First-principles data

With hybrid DFT (HSE06), we obtain for NiPtCu8 (P4/m) (+1.6% biaxial strain in the (001) plane) a theoretical bandgap of 0.00 eV.
Calculations on BaScLiSSe₂ (Cmcm, No. 63) (+1% biaxial strain in the (100) plane) with GW (G0W0@r2SCAN) yield a theoretical bandgap of 2.61 eV.
Calculations on MoVSe4 (P-6m2) (on the lattice of MoVS4) with hybrid DFT (HSE06) (remark: doubtful) yield a theoretical bandgap of 0.39 eV.
Calculations on Fr2NaAlF6 (Fm-3m) with RS-DDH+SOC yield a theoretical bandgap of 9.91 eV.
With r2SCAN+D3(BJ), we obtain for Al6P2AsSb3 (P3m1) (+3% biaxial strain in the (11-20) plane, other dimensions held) a theoretical bandgap of 0.53 eV.
With HSEsol, we obtain for LiO8 (C2) (-2.4% biaxial strain in the (001) plane, other dimensions held) a theoretical bandgap of 0.00 eV.
With EV93, we obtain for AgInTe2 (R3m) a theoretical bandgap of 0.00 eV. Measurements on AgInTe2 (I-42d) find a band gap of 1.0 eV (bulk).
With r2SCAN+rVV10, we obtain for H2HgNCl (Pmma) a theoretical bandgap of 2.86 eV.
With HSE12s, we obtain for ordered Mg₀.₅Zn₀.₅GeP₂ (I4̄, No. 82) (on the lattice of MgCdGe2P4) a theoretical bandgap of 1.79 eV.
Calculations on rock-salt InAs (+2% biaxial strain in the (001) plane, other dimensions held) with HISS yield a theoretical bandgap of 0.00 eV. When unstrained InAs (zincblende, F-43m) is measured, the band gap is 0.36 eV (298 K).
With DFT (r2SCAN), we obtain for Al4Se3O2 (C2/m) a theoretical bandgap of 0.00 eV.
Calculations on SnHfSiGeO₇ (P1, No. 1) (-3.6% uniaxial strain along [001]) with DFT (r2SCAN) yield a theoretical bandgap of 3.37 eV.
Calculations on the tungsten titanium silicide WTiSi₂ (Imm2, No. 44) with DFT (r2SCAN) yield a theoretical bandgap of 0.00 eV.
With DFT (r2SCAN), we obtain for PbNi2Sn2O7 (I4/mmm) (remark: not the ground state) a theoretical bandgap of 1.33 eV.
With HSE03+SOC, we obtain for intermetallic Hf₂Mn (I4/mmm, No. 139) a theoretical bandgap of 0.00 eV.
Calculations on the silver zinc indium sulfide AgZnInS₃ (Cm, No. 8) with hybrid DFT (HSE06) yield a theoretical bandgap of 1.57 eV.
With hybrid DFT (HSE06), we obtain for AgAuCuTaTe₄ (P222, No. 16) a theoretical bandgap of 1.64 eV.
With HSE12, we obtain for α-TiPd (+2.4% biaxial strain in the (100) plane, other dimensions held) a theoretical bandgap of 0.00 eV.
Calculations on the thallium cadmium rhodium chloride TlCdRhCl₆ (P312, No. 149) (-1% biaxial strain in the (10-10) plane) with PBEsol+DMFT yield a theoretical bandgap of 2.16 eV.
With HSEsol, we obtain for Re2MoS3Se2Te (Cm) a theoretical bandgap of 0.68 eV.
Calculations on RbAgI₂O₆ (Pm, No. 6) (on the lattice of RbKI2O6) with DD-RSH-CAM yield a theoretical bandgap of 4.30 eV.
Calculations on LaYO₂F₂ (P4mm, No. 99) with hybrid DFT (HSE06) yield a theoretical bandgap of 5.92 eV.
Calculations on ordered Hf₀.₅Zr₀.₅GeO₄ (I4̄m2, No. 119) with DSH yield a theoretical bandgap of 7.65 eV.
Calculations on PbZnSSe (P3m1, No. 156) with r2SCANh yield a theoretical bandgap of 2.18 eV.